Computed values

## monoclinic Pt4SiGe3 (space group #6), +1% biaxial strain in the (010) plane
DFT-PBEsol results
DOS near E_F (about ±0.2 eV): 0.247 states/eV per atom
E(ε) − E(0): 1.748 meV atom⁻¹
average of the two in-plane principal stresses (tension taken as positive): 1.898 GPa

## hexagonal Zr3Co3GeSi2 (space group #189)
WC results
DOS near E_F (about ±0.2 eV): 0.713 states/eV per atom
spin polarization near E_F: 7.14 %
largest single-site spin moment (m_max): 0.280 Bohr magnetons

## Ni2InSb (space group Pmn21), -3% uniaxial strain along [010]
DFT-PBEsol results
DOS near E_F (about ±0.2 eV): 0.323 states/eV per atom
E(ε) − E(0): 2.203 meV atom⁻¹
axial stress under uniaxial loading (tensile positive): -0.956 GPa

## hexagonal SnMoSe4 (space group #187), +2.25% biaxial strain in the (0001) plane
DFT (LDA) results
DOS near E_F (about ±0.2 eV): 0.302 states/eV per atom